Calculated properties

| Formula | Symmetry | Case | Method | Remark | Result |
|---|---|---|---|---|---|
| NH on C-precovered Rh(111) (4.0 C/nm²) | - | 1.01 nm² cell | rev-vdW-DF2 | the layer rearranges into a higher form than its reference, and a lower one may exist | net Bader charge on the adsorbate -0.46 e; work function change on adsorption -0.33 eV; highest harmonic wavenumber of the adsorbate 3358 cm-1 |
| the gas-phase ion-pair formation e⁻ + Ru(Me-amd)2(CO) → Ru(Me-amd)2⁻ + CO⁺ + e⁻ | - | Me-amd: N,N'-dimethylacetamidinato | r²SCAN-D4//ωB97X-D3(BJ) | not checked against measurements; the double hybrid and the other functionals disagree | thermochemical threshold energy at 0 K 15.64 eV |
| gas-phase abstraction Ru(EtCp)(dmpd) + H → Ru(cyclo[C(CHCH3)CHCHCHCH])(dmpd) + H2 | - | dmpd: 2,4-dimethylpentadienyl | PW6B95-D3(BJ)//ωB97X-D3(BJ) | the same calculation in ωB97M-V missed its lab check on activation energies | activation enthalpy at 298 K (from separated reactants, doublet path) 11.9 kJ/mol |
| CH$_{3}$CH(CH$_{2}$)CH$_{3}$ adlayer on the Al-terminated Al$_{3}$Ta(110) surface | - | 1.4 nm² cell | rev-vdW-DF2 | - | work function (0.7 per nm²) 4.13 eV; mean Bader charge per adsorbate (0.7 per nm²) -0.74 e; work function (1.4 per nm²) 4.20 eV; mean Bader charge per adsorbate (1.4 per nm²) -0.74 e; work function (2.2 per nm²) 4.27 eV; mean Bader charge per adsorbate (2.2 per nm²) -0.73 e |
| an extra Cs atom in organosilicate glass (SiCOH) with two methyl groups to three Si | - | charge +1, mean over cells | r2SCAN | not checked against measurements; the glass is a bond-switching model | barrier to migrate 10 Å from its lowest site 0.90 eV |
| chlorinated monoclinic HfO$_{2}$(-111) surface at a Cl coverage of 9.2 nm⁻² | - | reaction HfI* + 3 Cl* → Hf vacancy + HfCl3I(g) at a top Hf atom (originally bonded to 4 O and 3 Cl), 1.31 nm² cell | ωB97M-V//r²SCAN+rVV10 | not checked against measurements; includes the strain of a crowded layer; may include a rearrangement of the surface | desorption energy of the etch product 1.75 eV |
| GaEt3 adsorbed on Si0.5Ge0.5(100)-(2×1), with one H on each dimer atom | - | coverage 0.82 per nm², intact | rev-vdW-DF2//r²SCAN+rVV10 | not checked against measurements; one random arrangement of the alloy | adsorption energy (negative if bound) -0.60 eV |
| the gas-phase dissociation InHCl → InCl + H | - | - | ωB97M-V//ωB97X-D3(BJ) | not checked against measurements | bond dissociation energy at 0 K 0.81 eV |
| the aqueous conversion of [Zn(C3H2O4)(OH)(H2O)3]⁻ (distorted trigonal bipyramidal, singlet, ligand bound by 1 carboxyl O) to [Zn(C3H2O4)(OH)(H2O)]⁻ (tetrahedral, singlet, ligand bound by 2 carboxyl O) | - | balanced by liquid water; ligand, in any protonation state: malonate | ωB97M-V/SMD//B3LYP-D4 with no outer waters | not checked against measurements | standard Gibbs energy change at 25 °C -29.6 kJ/mol |
| beta-Ga2O3 | C2/m | Au on Ga's site, in its lowest form at each charge | HSE06 | the supercell may bias an open shell's anisotropy; not checked against measurements | transition level above the valence band top at a hydrostatic volume change of -1.5% (+2/+1) 1.414 eV; transition level above the valence band top at a hydrostatic volume change of +1.5% (+2/+1) 1.364 eV; transition level above the valence band top at -2% biaxial strain in the (001) plane (+2/+1) 1.468 eV; transition level above the valence band top at +2% biaxial strain in the (001) plane (+2/+1) 1.229 eV; transition level above the valence band top at -1% strain under uniaxial stress along [100] (+2/+1) 1.387 eV; transition level above the valence band top at +1% strain under uniaxial stress along [100] (+2/+1) 1.388 eV |
| first intermediate in the aqueous cleavage of the Ge-O bond of Ge(OH)3-OH by HF with H3O⁺ | - | 3 further explicit waters, etchant at 1 mol/L, its parts already together, associative path; at this point: adduct | ωB97M-V/SMD//B3LYP-D4 | - | Ge-O Wiberg bond order (bond to the leaving group) 0.64; intrinsic atomic orbital charge on the central Ge 1.78 e; intrinsic atomic orbital charge on the leaving O -0.81 e; Ge-F Wiberg bond order (new bond) 0.47 |
| gas-phase ion-pair formation e⁻ + Co(CO)2(NO)(NCMe) → Co(CO)2(NCMe)⁺ + NO⁻ + e⁻ | - | NCMe: acetonitrile | B2GP-PLYP-D3(BJ)//ωB97X-D3(BJ) | not checked against measurements | thermochemical threshold energy at 0 K 7.25 eV |